Computed values

When the (001) facet of FeGa3 (P4_2/mnm) (6.5-Å-thick slab) is calculated with PBEsol, the net moment is 0.2 μB per atom.